{"formula": "Sr4PbSe5", "sg": "I4/m, No. 87", "case": "(100) slab, film 9.8 angstroms in thickness", "xc": "PBEsol+D3", "electron affinity [eV]": 2.00}
{"formula": "Mg2Ir3Sb", "sg": "P-3m1", "case": "(10-10) surface, 11.5 Å film", "xc": "rev-vdW-DF2", "work function [eV]": 4.50}
{"formula": "Ba3Sc2Bi4", "sg": "C2/m", "xc": "HSE", "computed widest gap near the Fermi level [eV]": 0.789, "computed gap between filled and empty levels [eV]": 0.789}
{"formula": "Nb5B2As", "sg": "Fmmm, No. 69", "case": "neutral H interstitial defect, 32-atom simulation cell", "xc": "HSE", "density of states within about 0.4 eV of the Fermi level [states/eV per atom]": 0.248}
{"formula": "Hf5S8Se2", "case": "neutral Se vacancy in a sheet, 30-atom cell", "xc": "DFT-LDA", "remark": "doubtful: the moment doesn't fit the electron count, so bands are partly filled on this k-mesh", "net spin moment of the cell [μB]": 0.683, "largest spin moment on one atom [μB]": 0.202}
{"formula": "Co4Pt3", "sg": "I4/mmm, No. 139", "case": "(100) slab, film 6.6 angstroms in thickness", "xc": "r²SCAN", "mean distance to the nearest neighbour [Å]": 2.430, "distance between the film's outermost nuclei [Å]": 5.366, "shortest distance between two atoms [Å]": 2.284}
{"formula": "Zr3N2", "sg": "Immm, No. 71", "case": "neutral N vacancy, 35-atom supercell, Zr-rich conditions", "xc": "PET-MAD-S 1.6 (machine-learned potential)", "defect formation energy [eV]": 0.36}
{"formula": "Ru4AuAl5", "sg": "P4/mmm", "xc": "MACE-MPA-0 (machine-learned potential)", "volume [Å³ per atom]": 14.0}